Computed values

monoclinic ZrO2 (space group P21/c), Ca on Zr's site next to F on O's site, charge 0, spin 1/2, on the O site with 3 Zr at a mean 2.09 Å, about C1 symmetry, nucleus: Zr with 7 O at 2.05 to 2.27 Å, 3.24 Å from the atom with the most spin by r²SCAN on HSE06 geometries (remark: this charge is never the stable one; the isotropic part lacks core polarization; in a test radical the isotropic part was over 25% off the all-electron value) -> anisotropic component (A∥ − A_iso)/2 of the ⁹¹Zr hyperfine tensor 0.16 MHz
ordered Hf0.5Zr0.5O2 (space group Pc), lanthanum–tungsten complex (La_{Zr}–W_{Hf}), polar orthorhombic phase, Hf and Zr in alternate (001) planes, charge -3, spin 1, about C1 symmetry, nucleus: Zr with 7 O at 2.06 to 2.22 Å, 3.46 Å from the atom with the most spin by DD-PBE0 on HSE06 geometries (remark: hardly checked against measurements for such a metal; the isotropic part lacks core polarization) -> anisotropic component (A∥ − A_iso)/2 of the ⁹¹Zr hyperfine tensor -0.46 MHz